DFT results

- amorphous InGaZnO4 of low density (5.53 g/cm³), O atom (neighbours Ga at 1.86 Å (which has 4 O), Zn at 1.95 Å (4 O), In at 2.19 Å (5 O); H at 1.76 Å; 1.76 Å from the defect) with the most spin in its sphere at an O vacancy holding two H (charge +1; as two H on metals; the missing O was bonded to 2 In, 1 Ga and 1 Zn; nearest metals Ga at 1.7 Å, Zn at 2.0 Å, In at 2.6 Å, In at 2.9 Å and Ga at 3.1 Å): DFT-r2SCAN (remark: a learned potential made the glass; the structure isn't a minimum in HSE06; this form is never the stable one in HSE06) net s spin on the atom (in its PAW sphere) 0.014 electrons, net p spin on the atom (in its PAW sphere) 0.241 electrons
- amorphous SiO2 with 4.1 OH/nm², gain peak (mostly the symmetric C-H stretch of CH3 bonded to Si) in the infrared difference spectrum (after less before, reacting groups only, field normal to the surface, 20 cm-1 line width) of the step O-H* + SiMe3(OEt) → O-SiMe3* + EtOH, supercell cross-section 1.5 nm²: r²SCAN+rVV10 (remark: such values missed their lab check in r2SCAN+rVV10; one small patch, and a learned potential made the glass; the product may have lower forms) harmonic wavenumber 3015 cm-1